Calculated properties

DFT-PBEsol run on the Σ53 (720)[001] symmetric tilt grain boundary in fcc Rh (remark: not checked against measurements) finished: work of separation per unit area = 4.20 J/m2
DFT (r2SCAN) run on H interstitial near the Si(001) interface with Si4O5N2, 0.9 Å into the Si from interface 1, bonded to 1 N at charge +1, bonded to 1 Si at charge -1 (remark: one site in one model; one charge is only metastable; a lower state of another sort isn't counted; its depth differs with its charge; the same calculation in HSE06 missed its lab check) finished: +1/0 CTL with respect to the VBM of Si = 1.31 eV
r2SCAN with semicore states run on non-crystalline In–Ga–Zn oxide with [In]:[Ga]:[Zn] = 3:1:2, O atom (bonded to 2 In, 1 Ga and 1 Zn at 1.85 to 2.34 Å), defect-free, quenched sample 6 (remark: such values missed their lab check; a learned potential made the glass) finished: ¹⁷O quadrupolar coupling constant C_Q = -2.21 MHz
ωB97X-D3(BJ) run on gaseous Zr(vinyl)(OMe)3, name: trimethoxo(vinyl)zirconium finished: center-to-ligand Zr-C separation = 2.238 Å, center-to-ligand Zr-O separation = 1.926 Å, minimum bond angle θ(C–Zr–O) = 105 deg, largest C–Zr–O bond angle = 107 deg, smallest angle subtended at zirconium by two bonded oxygen atoms = 112 deg, θ_max(O–Zr–O) = 113 deg
DFT (r2SCAN) run on GaN, W in an interstitial position, in its lowest form at each charge (remark: not checked against measurements) finished: ΔV_rel (q = +4, EF = EV) = 23.8 Å3, V_rel (q = +4, EF = CBM) = 46.6 Å3, linear strain dependence of the formation energy under in-plane biaxial tension on (001), defect charge +4, Fermi level pinned at the valence band edge = -611 meV/%, lowest slope of formation energy vs. tensile strain among defect orientations, uniaxial stress along [100], charge +4, Fermi level at the valence band maximum = -217 meV/%, formation energy change per unit tensile strain under [100] uniaxial stress, highest value over orientations, q = +4, EF at the valence band maximum = -201 meV/%
r2SCAN+rVV10 run on m-ZrO2 (010) slab in vacuum (P21/c, 6 cation layers), with 1 H2O taken up on each face per 27 Å² cell (remark: not checked against measurements; sensitive to the arrangement of H) finished: mean nearest-neighbor cation–anion distance in cation layer 1 from the face with higher E_vac = 2.125 Å, mean nearest-neighbor cation–anion distance in cation layer 2 from the face with higher E_vac = 2.141 Å, mean nearest-neighbor cation–anion distance in cation layer 3 from the face with higher E_vac = 2.144 Å, mean nearest-neighbor cation–anion distance in cation layer 4 from the face with higher E_vac = 2.144 Å, mean nearest-neighbor cation–anion distance in cation layer 5 from the face with higher E_vac = 2.140 Å, mean nearest-neighbor cation–anion distance in cation layer 6 from the face with higher E_vac = 2.132 Å
DFT (LDA) run on anatase TiO2:Hf (1 Hf_Ti per 8 f.u.), (101) film at +2% biaxial strain, space group P1 (remark: not checked against measurements) finished: strain energy with respect to the stress-free structure = 25.3 meV per formula unit, average in-plane stress (tensile positive) = 5.8 GPa
r2SCAN+rVV10 run on perovskite SrTiO3 with 1 Ba for Sr in 4 formula units, stress-free, space group Pm, pseudocubic axes a ≤ b ≤ c (remark: not checked against measurements; a lower form of the perovskite cell exists; omits the quantum motion that keeps real SrTiO3 non-polar; includes local shifts around the defects) finished: mean Ti polar displacement along the a axis = 0.038 Å, mean Ti polar displacement ⟨ub⟩ = 0.064 Å, avg. Ti polar shift ∥ c = 0.064 Å
ωB97M-V without VV10//ωB97X-D3(BJ) run on gaseous ZnF, name: zinc monofluoride finished: μ = 3.06 D
r2SCAN with HSE06 band edges run on orthorhombic Si2CN4 in #41, P on the N site, on the 8b site with 1 C neighbours at a mean 1.21 Å, with chemical potentials relative to the elements of -1.09 eV for P and 0 eV for N (remark: the host itself is unstable; the chemical potentials are unsure; not converged with the cell's size; not checked against measurements) finished: formation energy at the VBM for charge state +2 = 1.66 eV, formation energy at the VBM for charge state +1 = 2.53 eV, formation energy at the VBM for charge state 0 = 3.72 eV, midgap formation energy = 3.72 eV
LC-ωPBE-D3(BJ)/SMD//B3LYP-D4 run on aqueous-phase reaction of two molecules of HF with the low-k SiCOH model cluster Si(CH3)(OH)2–OSiH3 that breaks the Si–O bond, 3 further explicit waters, etchant at 1 mol/L, its parts already together, associative path (remark: this method missed its lab check; the change with temperature is unreliable) finished: log10 of the Eyring rate constant per bond (s⁻¹) at 80 °C and 1 M preassociated etchant = 0.9
hybrid DFT (HSE06) run on N on O's site in amorphous In-Ga-Zn oxide (In:Ga:Zn = 3:1:1) (remark: a learned potential made the glass; not checked against measurements, and a related check on crystals missed) finished: SD over sites of the energy of incorporation from ½N2 into an existing oxygen vacancy (charge 0 before, -1 after, Fermi level at the conduction band edge) = 0.59 eV
rev-vdW-DF2 run on SiH2Cl adsorbed on Si-terminated MnP-type RhSi(011) (axes b < a < c) (remark: some starts fell apart, so it may be short-lived) finished: net QTAIM charge on the adsorbate = 0.12 e, adsorption-induced work function change at a coverage of one adsorbate per 1.58 nm² = -0.12 eV, ω_max of the adsorbate (harmonic) = 2155 cm^-1
scalar-relativistic r2SCAN run on two-atom system of uncharged Rb and Ba in free space, lowest electronic state found, the interaction energy over the bare nuclei's repulsion (remark: not checked against measurements) finished: screening function at an interatomic distance of 2.4 Å = 0.000267, screening function at an interatomic distance of 2.6 Å = 0.000166, screening function at an interatomic distance of 2.8 Å = 0.000106, screening function at an interatomic distance of 3 Å = 6.63e-05, screening function at an interatomic distance of 3.25 Å = 3.26e-05, screening function at an interatomic distance of 3.5 Å = 1.02e-05
rev-vdW-DF2 run on MoCl5 on Si-terminated Mo3Si(110) with 5.2 I atoms per nm² preadsorbed, 1.35 nm² cell (remark: this method missed its lab check on clean surfaces; an adsorbed state may be short-lived; it may split as it lands; it binds differently on the clean surface) finished: coverage-induced change in adsorption energy from the clean surface (positive if weaker) = 1.99 eV
r2SCAN + transition-state theory with a kT/h prefactor run on In dangling bond (back-bonded to two P and one O) near the HfO2/In-terminated InP(001) interface, 0.9 Å into the InP from interface 2, the lower cation-terminated (001) face of InP against HfO2, total charge 0, reaction: In• + H2 → In-H + H (remark: one path at one site in one model; the released atom ends up bonded, not free; not checked against measurements) finished: lg(kf/s⁻¹), ZPE-corrected, at 125 °C = -7.8, lg(kf/s⁻¹), ZPE-corrected, at 400 °C = 0.9, common logarithm of the zero-point-corrected back-reaction rate in s⁻¹ at 125 °C = 7.9, common logarithm of the zero-point-corrected back-reaction rate in s⁻¹ at 400 °C = 10.2